[PBEsol] titanium vanadium oxide Ti3VO8 in #65: largest single-site spin moment (m_max) = 0.824 Bohr magnetons
[PBE+D3(BJ)] VOCl in #59, isolated sheet, 2-layer slab: energy of cleavage = 0.3 J/m2
[PBE] Ag-In compound AgIn in #156, (11-20) surface, 4.9 Å slab: density of states within about 0.2 eV of the Fermi energy = 0.471 states/eV per atom
[PBE] BiSbTe3, neutral Te-on-Bi antisite in a sheet, 35-atom cell: z_max − z_min of the atomic positions = 7.512 Å, average nearest-neighbor outward relaxation at the defect site = -0.078 Å, largest displacement of a host atom = 0.129 Å
[PBE] titanium aluminum oxide TiAlO3 in #148, (11-20) surface, 9.9 Å slab: magnetic moment = 0.2 μ_B/atom
[PBEsol] PdNiGe2 in Pmn21, (100) surface, 5.3 Å film: density of states within about 0.2 eV of the Fermi energy = 0.463 states/eV per atom
[WC] Ti4AlGeC2 in #187: density of states within about 0.4 eV of the Fermi energy = 0.378 states/eV per atom
[rev-vdW-DF2] yttrium indium nitride YIn3N4 in #221: cell volume per atom = 14 Å³/atom
[PBE] TiHfCN in #160, neutral point defect V_N (next to 3 Hf and 3 Ti), 32-atom cell, chemical potentials of the pure elements (remark: doubtful: it includes the strain energy of another functional's geometry): defect formation enthalpy ΔHf = 2.8 eV
[r²SCAN] calcium chromium tungsten oxide Ca2CrWO8 in #119: average electron effective mass = 2.32 m0
[PBE] ordered CdSe0.375S0.125Te0.5 in #156: calculated VBM–CBM gap = 0.2 eV
[PBEsol] Ni3Al4 in C2/m, (001) surface, 9.1 Å film: work function φ = 4.5 eV
[vdW-DF-cx] ordered InI0.5Cl0.5, isolated sheet: ionisation energy = 4.9 eV
[vdW-DF] GeSi3O8 in C2/m, Ag substituting for Si (site 2 of 2), 1 in 9: net spin magnetisation per cell = 1 Bohr magnetons, largest single-site spin moment (m_max) = 0.354 Bohr magnetons
[PBEsol] ordered Mo0.5W0.5GeSi in #109: cell volume per atom = 14 Å³/atom
[r²SCAN] titanium tin selenide TiSn2Se6 in #148: density of states within about 0.2 eV of the Fermi energy = 0.303 states/eV per atom
[GFN1-xTB (tight binding)] SnCSi6 in P-42m: cell volume per atom = 20 Å³/atom
[r²SCAN] SnBi, (001) film, about 10 Å thick, with Ga for the outermost Sn: work function φ = 4.2 eV
[PBEsol] ordered Sn0.5Ge0.25Si0.25O2 in #35, (100) surface, 9.6 Å slab: E_vac − E_CBM = 6.1 eV
[rSCAN] TaAs2 in C2/m, (100) surface, 12.3 Å film (remark: doubtful: it includes the strain energy of another functional's geometry): E_surf = 1.6 J/m2
[WC] CaTi4P6O24 in R-3, neutral Ti vacancy (site 1 of 2), 35-atom cell: net spin magnetisation per cell = 4 Bohr magnetons, largest single-site spin moment (m_max) = 0.544 Bohr magnetons
[PBEsol] zinc-blende AlP in F-43m: calculated VBM–CBM gap = 1.5 eV [expt.: band gap = 2.45 eV (zincblende, 298 K, indirect)]
[RPBE] h-MgO, (10-10) surface, 15.1 Å slab (remark: doubtful: it includes the strain energy of another functional's geometry): E_surf = 0.9 J/m2 [expt.: MgO (Fm-3m): mean surface energy = 1 J/m² (298 K)]
[r²SCAN] ordered Ta0.5Nb0.5 in #221: density of states within about 0.4 eV of the Fermi energy = 1.306 states/eV per atom, G_VRH = 49.27 GPa, Young's modulus E in the Hill approximation = 136.0 GPa, mixing enthalpy (reference states: Nb and Ta, both in space group Im-3m) = 5.972 meV per atom
[r²SCAN] stannite Cu2HgGeS4 in I-42m, Cd substituting for Cu, 25% Cd: lattice constant a = 5.724 Å, lattice constant c = 10.37 Å, ⟨dNN⟩ (dopant site, 4-fold coordination) = 2.549 Å, relative change in volume per atom = 6.645 %
[r²SCAN] ordered Sn0.125Ge0.875 in #156, neutral point defect V_Ge (site 4 of 7), 32-atom supercell: average nearest-neighbor outward relaxation at the defect site = -0.123 Å, largest displacement of a host atom = 0.410 Å
[PBE+D3(BJ)] RbSO2F in #11, (001) surface, 13.6 Å slab: E_vac − E_CBM = 2.2 eV
[PET-OMAD-S (machine-learned potential)] SbVTe4 in Pmn21 (remark: without LO-TO splitting): top zone-centre optical mode = 258 cm-1
[PBE] SnGe in P-3m1, (10-10) surface, 3.7 Å film, hydrogen-capped: ionisation energy = 4.7 eV
[LDA] GeSSe in #156: cell volume per atom = 20 Å³/atom
[r²SCAN] ThGa2 in I41/amd, Ge substituting for Ga, under +1.6% of biaxial strain in the (001) plane, 1 in 20 (remark: doubtful): energy of substitution = 0.3 eV
[PBEsol] AlB2-type MgB2, (11-20) surface, 4.6 Å slab: work function φ = 4.4 eV